Simulation summary

an isolated neutral Co–Tl atom pair (lowest electronic state found, relative to the separate atoms) was studied in scalar-relativistic Hartree-Fock (remark: not checked against measurements; lacks spin-orbit coupling, which matters here), where its interaction energy (1 Å apart) equals 189.6 eV, its interaction energy (1.1 Å apart) equals 124.7 eV, its interaction energy (1.2 Å apart) equals 83.56 eV, its interaction energy (1.3 Å apart) equals 56.36 eV, its interaction energy (1.4 Å apart) equals 38.03 eV and its interaction energy (1.5 Å apart) equals 25.71 eV.